Calculated properties

1. Br-terminated Ge(111) with one Br per top-layer Ge atom, etch step (*Ge)2GeBr2 + HBr(g) → (*Ge)GeBr3 + *GeH (HBr breaking the Ge-Ge back bond; once the site has reacted with 1 Br2), 1.25 nm² surface cell: r2SCAN+rVV10 (remark: an adsorbed atom starts beneath the surface; includes the strain of a crowded layer; other bonds change too; the saddle covers only a later part of the step) r(Ge-Br) at the TS, bond formed 2.63 Å, r(Ge-H) at the TS, bond formed 1.69 Å, r(Br-H) at the TS, bond broken 1.92 Å, Ge-Ge distance at the transition state, a bond that the reaction breaks 5.88 Å, lower bound on the magnitude of the transition-state imaginary frequency 154 cm-1